Calculated properties

Within r2SCAN+rVV10, an unsupported (110) thin film of fluorite-structured CeO2 (Fm-3m) with 8 cation layers (with 2 HCl taken up on each face per 42 Å² cell) (remark: not checked against measurements; sensitive to the arrangement of H) is found to have an ECoN in cation layer 1 (numbered from the side with the higher vacuum level) of 6.5, an ECoN in cation layer 2 (numbered from the side with the higher vacuum level) of 7.8, an ECoN in cation layer 3 (numbered from the side with the higher vacuum level) of 8.0, an ECoN in cation layer 4 (numbered from the side with the higher vacuum level) of 8.0, an ECoN in cation layer 5 (numbered from the side with the higher vacuum level) of 8.0 and an ECoN in cation layer 6 (numbered from the side with the higher vacuum level) of 8.0.
Within RPBE on r2SCAN geometries, a primary knock-on gallium atom in InGaAs2 (CuAu-ordered zinc blende structure, bonded to 4 As, 144-atom cell at 0 K, kicked about 3° off [100], 51° from pointing at a bonded neighbour, on a line that passes 1.9 Å from the As atom 4.5 Å ahead, one trajectory after a recoil of 17.2 eV) (remark: not checked against measurements) is found to have a stored energy E_stored of the displacement damage after structural relaxation of 4.06 eV.